First-principles data

ZrPdAuIn intermetallic in P4mm / PET-OMat-S (machine-learned potential) / volume per atom: 19.8 Å3/atom